Computed values

pyrite-type cadmium peroxide / the study of doping limits (r2SCAN, against HSE06's band edges) / EC − EF at the n-type doping limit: 1.25 eV / p-type Fermi-level pinning energy above the valence-band maximum: -0.80 eV / lesser of the p-type doping limit above EV and the n-type doping limit below EC: -0.80 eV
ScBiS3 in No. 161 / the study of doping limits (r2SCAN+rVV10, against HSE06's band edges) / EC − EF at the n-type doping limit: 0.84 eV / p-type Fermi-level pinning energy above the valence-band maximum: 0.23 eV / larger of the n-type and p-type doping limits: 0.84 eV
AlCuSeS in No. 24 / the study of doping limits (r2SCAN+rVV10, against HSE06's band edges) / EC − EF at the n-type doping limit: 1.27 eV / p-type Fermi-level pinning energy above the valence-band maximum: -0.15 eV / lesser of the p-type doping limit above EV and the n-type doping limit below EC: -0.15 eV
SnMgCs2Te4 in No. 121 / the study of doping limits (r2SCAN+rVV10, against HSE06's band edges) / EC − EF at the n-type doping limit: 0.11 eV
orthorhombic distrontium germanide in No. 62 / the study of doping limits (r2SCAN, against HSE06's band edges) / EC − EF at the n-type doping limit: -0.612 eV / p-type Fermi-level pinning energy above the valence-band maximum: -0.29 eV
SnZnCs2Te4 in No. 121 / the study of doping limits (r2SCAN+rVV10, against HSE06's band edges) / EC − EF at the n-type doping limit: 0.19 eV
CaBa2SeO6 in No. 225 / the study of doping limits (r2SCAN, against HSE06's band edges) / EC − EF at the n-type doping limit: 1.54 eV / p-type Fermi-level pinning energy above the valence-band maximum: 0.89 eV
SnPbS2 in No. 26 / the study of doping limits (r2SCAN+rVV10, against HSE06's band edges) / EC − EF at the n-type doping limit: 0.02 eV / p-type Fermi-level pinning energy above the valence-band maximum: -0.25 eV
Sc2TeS2 in No. 71 / the study of doping limits (r2SCAN+rVV10, against HSE06's band edges) / EC − EF at the n-type doping limit: -0.24 eV / p-type Fermi-level pinning energy above the valence-band maximum: 0.39 eV / larger of the n-type and p-type doping limits: 0.39 eV
Bi2Sn3Te6 in R-3m / the study of doping limits (r2SCAN+rVV10, against HSE06's band edges) / EC − EF at the n-type doping limit: 0.41 eV / p-type Fermi-level pinning energy above the valence-band maximum: -0.20 eV
ZrCaN2 in No. 166 / the study of doping limits (r2SCAN, against HSE06's band edges) / EC − EF at the n-type doping limit: -1.07 eV / p-type Fermi-level pinning energy above the valence-band maximum: 0.55 eV
TaCu3Te3S in No. 160 / the study of doping limits (r2SCAN+rVV10, against HSE06's band edges) / EC − EF at the n-type doping limit: 0.49 eV / p-type Fermi-level pinning energy above the valence-band maximum: -0.32 eV
BeCd3S4 in No. 121 / the study of doping limits (r2SCAN+rVV10, against HSE06's band edges) / EC − EF at the n-type doping limit: -0.28 eV / p-type Fermi-level pinning energy above the valence-band maximum: 0.00 eV
BiInSe3 in R3m / the study of doping limits (r2SCAN+rVV10, against HSE06's band edges) / EC − EF at the n-type doping limit: 0.08 eV / p-type Fermi-level pinning energy above the valence-band maximum: -0.01 eV
chalcopyrite cadmium germanium phosphide / the study of doping limits (r2SCAN+rVV10, against HSE06's band edges) / EC − EF at the n-type doping limit: 0.10 eV / p-type Fermi-level pinning energy above the valence-band maximum: -0.08 eV
TiAl4O8 in No. 12 / the study of doping limits (r2SCAN, against HSE06's band edges) / EC − EF at the n-type doping limit: 0.05 eV / p-type Fermi-level pinning energy above the valence-band maximum: 2.01 eV
WTe3O12 in No. 2 / the study of doping limits (r2SCAN+rVV10, against HSE06's band edges) / EC − EF at the n-type doping limit: -0.19 eV / p-type Fermi-level pinning energy above the valence-band maximum: 1.58 eV
BeMgSi2P4 in No. 82 / the study of doping limits (r2SCAN+rVV10, against HSE06's band edges) / EC − EF at the n-type doping limit: -0.22 eV / p-type Fermi-level pinning energy above the valence-band maximum: 0.83 eV
wurtzite indium nitride / the study of doping limits (r2SCAN, against HSE06's band edges) / EC − EF at the n-type doping limit: -2.89 eV / p-type Fermi-level pinning energy above the valence-band maximum: 0.07 eV
Ga2SiS in No. 122 / the study of doping limits (r2SCAN, against HSE06's band edges) / EC − EF at the n-type doping limit: 0.57 eV / p-type Fermi-level pinning energy above the valence-band maximum: 0.47 eV
Sb4As2Se3 in No. 12 / the study of doping limits (r2SCAN+rVV10, against HSE06's band edges) / EC − EF at the n-type doping limit: 0.15 eV / p-type Fermi-level pinning energy above the valence-band maximum: -0.05 eV
Hg2SnSiP4 in I-4 / the study of doping limits (r2SCAN+rVV10, against HSE06's band edges) / EC − EF at the n-type doping limit: -0.11 eV / p-type Fermi-level pinning energy above the valence-band maximum: 0.39 eV
ordered CdTe0.25S0.75 in No. 160 / the study of doping limits (r2SCAN+rVV10, against HSE06's band edges) / EC − EF at the n-type doping limit: -0.53 eV / p-type Fermi-level pinning energy above the valence-band maximum: -0.72 eV
pyrochlore lanthanum cerate / the study of doping limits (r2SCAN, against HSE06's band edges) / EC − EF at the n-type doping limit: 1.34 eV / p-type Fermi-level pinning energy above the valence-band maximum: 1.22 eV / lesser of the p-type doping limit above EV and the n-type doping limit below EC: 1.22 eV